DFT results

Crystal  Symmetry  System  Theory  Remark  Result
Co21NiPt2  Immm  at 6 GPa  DFT (PBEsol)  -  maximum first-shell bond length around nickel 2.470 Å; dilatation ΔV/V -2.286 %
CoNi5  C2/m  -1% biaxial strain in the (001) plane  DFT (PBEsol)  -  maximum first-shell bond length around nickel 2.454 Å; out-of-plane strain normal to (001) 0.585 %
C8H5NiS5  P2_1  at p = 6 GPa  r2SCAN+D3(BJ)  -  maximum first-shell bond length around nickel 2.110 Å; dilatation ΔV/V -19.74 %
Ca2NiN2  C2/m  +1% [010] uniaxial strain  DFT (r2SCAN)  -  maximum first-shell bond length around nickel 1.899 Å
Fe3Ir2PdNi6  Pmm2  +1.2% biaxial strain in the (001) plane  DFT (PBEsol)  -  maximum first-shell bond length around nickel 2.627 Å; out-of-plane strain normal to (001) -1.361 %
Ni2Cu3  Immm  -  DFT (PBEsol)  -  maximum first-shell bond length around nickel 2.508 Å
FeCoNi6  Cmcm  -  DFT (PBEsol)  -  maximum first-shell bond length around nickel 2.486 Å
W2Ru5Ni  Amm2  -1% biaxial strain in the (001) plane  DFT (r2SCAN)  -  maximum first-shell bond length around nickel 2.726 Å; out-of-plane strain normal to (001) 0.799 %
Ti3Co2Ni  C2/c  -1.5% [001] uniaxial strain  DFT (r2SCAN)  -  maximum first-shell bond length around nickel 2.955 Å; mean transverse strain ε_trans 0.511 %
Co3NiAl2  Cm  biaxial ε∥ = -1.6%, (100) plane  DFT (r2SCAN)  -  maximum first-shell bond length around nickel 2.626 Å; out-of-plane strain normal to (100) 2.467 %
MnPt2Ni3  Pmmm  -  DFT (PBEsol)  -  maximum first-shell bond length around nickel 2.708 Å
Ni6Cu5Al  Immm  -1% uniaxial strain along [010]  DFT (r2SCAN)  -  maximum first-shell bond length around nickel 2.546 Å; mean transverse strain ε_trans 0.451 %
Mn3Fe2Ni2  Imm2  at 10 GPa  DFT (PBEsol)  doubtful  maximum first-shell bond length around nickel 2.452 Å; dilatation ΔV/V -4.814 %
PtNiSi2  Pm  +1.6% biaxial strain in the (001) plane  DFT (r2SCAN)  -  maximum first-shell bond length around nickel 2.825 Å; out-of-plane strain normal to (001) -1.511 %
Zr2PtNiSi4  Pm  -1.5% biaxial strain in the (100) plane  DFT (r2SCAN)  -  maximum first-shell bond length around nickel 2.505 Å; out-of-plane strain normal to (100) 1.477 %
Pt2AgNiSi4  Pm  biaxial ε∥ = +1.5%, (001) plane  DFT (r2SCAN)  -  maximum first-shell bond length around nickel 2.964 Å; out-of-plane strain normal to (001) -1.484 %